Calculated properties

Q: What does DFT-r2SCAN give for the FeCoSi (21-31) surface (P-62m)?
A: The surface energy σ is 2.25 J/m2.

Q: What does DFT-r2SCAN give for LiSr4CuNi2N4 (Fmmm)?
A: The density is 4.79 g/cm^3, the ΔE vs. competing phases is -2 meV atom⁻¹ and the D(EF) is 0.23 per eV per atom.

Task: estimate the DFT-r2SCAN result for Fe8Co2Al9Si (P4/m).
Answer: E_f -0.26 eV atom⁻¹

Q: What does DFT-r2SCAN give for Li4IrO4 (P2/c) (remark: the magnetic order is undecided)?
A: The maximum on-site magnetic moment is 0.45 Bohr magnetons, the saturation magnetic polarisation Js is 0.13 T and the E(lowest non-FM order) − E(FM) is 1 meV per magnetic atom.

Task: estimate the r²SCAN+rVV10 result for GaMo3N5 (Pna21).
Answer: magnetization M 0.00 Bohr magnetons per atom

Q: What does DFT-r2SCAN give for TaMoCrC (P63mc)?
A: The E_f is -0.03 eV atom⁻¹.

Q: What does DFT-r2SCAN give for BeB2O4 (I-4)?
A: The magnetization M is 0.00 Bohr magnetons per atom.

Task: estimate the DFT-r2SCAN result for YGa2 (P6/mmm).
Answer: density 6.07 g/cm^3, ΔE vs. competing phases -63 meV atom⁻¹, E_coh per atom 4.04 eV atom⁻¹ and D(EF) 0.36 per eV per atom

Task: estimate the PBEsol+DMFT at 600 K with a fixed double counting result for ZrNbFe4 (F-43m) (double counting: fixed, bands: pbesol, kelvin: 600).
Answer: percentage of magnetic-ion-derived states at the poorer edge of the DMFT gap Eg, reported as 0 if Eg is zero or set by a wide band 0.00 %

Task: estimate the DFT-r2SCAN result for Nd2Cu2O5 (Pbam) (remark: 4f moments left out).
Answer: maximum on-site magnetic moment 0.52 Bohr magnetons, saturation magnetic polarisation Js 0.00 T and E(lowest non-FM order) − E(FM) -98 meV per magnetic atom

Q: What does r²SCAN+rVV10 give for lead diselenide (Pa-3)?
A: The E_f is -0.38 eV atom⁻¹.

Task: estimate the r²SCAN+U result for TiTcO4 (C2/m) (remark: not an altermagnet).
Answer: current spin polarization along the optimal direction 0.00 %, maximum altermagnetic spin splitting 0.00 eV and avg. altermagnetic splitting ΔE_avg 0.000 eV

Task: estimate the DFT-r2SCAN result for Fe6SnGe (P4/mmm).
Answer: E_f 0.05 eV atom⁻¹

Task: estimate the DFT-r2SCAN result for Ti3NiN (Cmcm).
Answer: density 5.67 g/cm^3, E_coh per atom 5.76 eV atom⁻¹ and D(EF) 0.566 per eV per atom

Q: What does r²SCAN+rVV10 give for orthorhombic tellurium(VI) fluoride?
A: The E_f is -2.22 eV atom⁻¹.

Task: estimate the r²SCAN+rVV10 result for Pd2Ir2S5 (P-1).
Answer: magnetization M 0.00 Bohr magnetons per atom